DFT results

Compound & Case & Theory & Mean internuclear distance r of the bonds taking part in the stretch [angstrom] \\
\hline
low-cristobalite SiO$_2$(101) (single-silanol coverage: 4.9 nm⁻²) & band of the antisymmetric C-H stretch of CH3 bonded to O (6 modes per cell) at the reacting site before the step O-Hf(OMe)3* + H2S → O-Hf(OMe)2(SH)* + MeOH (earlier: Hf(OMe)4 monomer binds at O-H and loses OMe as MeOH), computational cell 1.6 nm² in area & rev-vdW-DF2 & 1.104 \\